Computed values

Ga2In2N3As (space group Cm) by PET-OMat-S (machine-learned potential) → average volume per atom 16.5 A^3/atom
BaCu2B2 (space group I4/mmm, No. 139) by DFT (PBEsol) → average volume per atom 15.7 A^3/atom
LaF2I (space group R-3m) by PBEsol+D3 → average volume per atom 21.3 A^3/atom
Ti6In2O (space group Fm-3m, No. 225) by DFT (r2SCAN) → average volume per atom 16.1 A^3/atom